r2SCAN+rVV10 predicts that Mg2HgZnSe4 in I-42m, #121 has a smallest vertical gap to the next band up among states near the conduction band edge of 1.89 eV, a smallest principal value of the conduction-band effective mass tensor of 0.15 m_e, an electron effective mass in the heaviest direction of 0.19 m_e, an absolute CBM offset between spin channels of 0.00 eV, an energy separation to the next conduction band at the CBM of 1.96 eV and a closest approach in energy of the top valence band to the next lower band around the VBM of 0.00 eV. DFT (r2SCAN) predicts that Ta3Au in R-3m, #166 has a K0 of 206 GPa. hybrid DFT (HSE06) gives Ba2CaMoO6 in I4/m, #87 a theoretical direct band gap of 3.55 eV. DFT (r2SCAN) gives Ti3W2N6 in R-3m a magnetic moment of 0.00 μB per atom. When BaHgS2 (Pmc21) is measured, the density is 5.92 g/cm³ (measured density). DFT (r2SCAN) gives BaHgS2 in Pmc21 a calculated density of 5.76 g cm⁻³, an energy relative to competing phases of 16 meV/atom and a cohesive energy per atom of 3.48 eV/atom. DFT (r2SCAN) gives the (001) surface of Cs16Rb8La8H4OF42 in P1, #1 an E_surf of 0.26 J/m^2. DFT (r2SCAN) predicts that CoPdPt2 in R-3m has a K0 of 228 GPa. r2SCAN+D4 gives the (010) surface of Sc2SeSCl2 in P2/c, #13 an E_surf of 0.10 J/m^2. r2SCAN+rVV10 predicts that Cs8ThPt6 in R-3, #148 has a shear modulus of elasticity of 8 GPa and an E of 21 GPa. In the lab, WO3 (P21/c) shows a band gap of 2.7 eV (indirect). DD-r2SCANH with spin-orbit coupling predicts that tetragonal WO3 in P4/ncc has a theoretical band gap Eg of 2.71 eV. DFT (r2SCAN) predicts that the (001) surface of Al2SiSe in Pna2_1, #33 (remark: may be polar) has an E_surf of 0.71 J/m^2. r2SCAN+rVV10 predicts that the (31-1) surface of LiBi4S7 in C2/m, #12 has an E_surf of 0.34 J/m^2.